When the reaction O-H* + MoCl5 → O-MoCl4* + HCl at a full inhibitor layer of butylphosphonic acid (bound by BuPO3H2 + OH* → PC4H10O3* + H2O; 3.3 per nm²), less one molecule per cell, on amorphous HfO2 with 6.7 OH per nm² (1.19 nm² cell) is calculated with r2SCAN+rVV10 (remark: not checked against measurements; a product has no bond to the surface, and might desorb; one patch of a glass that a learned potential made; the separated products may be too high), the reaction energy (from the separated reactants to the separated products) is -0.90 eV. We ran transition-state theory on ωB97M-V//r2SCAN+rVV10 on the reaction O-H* + Ru(EtCp)(dmpd) → O-Ru(EtCp)* + Hdmpd (Ru(EtCp)(dmpd) = (2,4-dimethylpentadienyl)(ethylcyclopentadienyl)ruthenium) on β-Si$_{3}$N$_{4}$(0001) with 6.0 × 10¹⁴ cm⁻² OH and 6.0 × 10¹⁴ cm⁻² NH (surface cell area 1.50 nm², p = 10 Pa) (remark: r2SCAN+rVV10 missed its lab check on sticking probabilities; the slab has a lower form) and found that its Arrhenius activation energy of the reaction from the adsorbed state (250 °C) is 1.26 eV, its log10 of the rate constant of the reaction from the adsorbed state in s⁻¹ (250 °C) is 0.5, its log10 of the reverse rate constant in s⁻¹ (250 °C) is 8.3 and its log10 of the reaction probability per collision (250 °C) is -9.5. When the band of the antisymmetric C-H stretch of CH3 bonded to Al and Si (one mode per cell) at the reacting site after the step SiMe3(NMe2) → SiMe3* + NMe2* on bare AlN(10-10) (0.9 nm² supercell) is calculated with PBEsol (remark: the product may have lower forms), the mean length of the stretching bonds is 1.115 Å. We ran ωB97M(2)//PBE0-D3(BJ) on the gas-phase reaction [Pb(NH2)2]2 → 2 Pb(NH2)2 (remark: not checked against measurements) and found that its dissociation enthalpy at 298 K is 150.2 kJ/mol.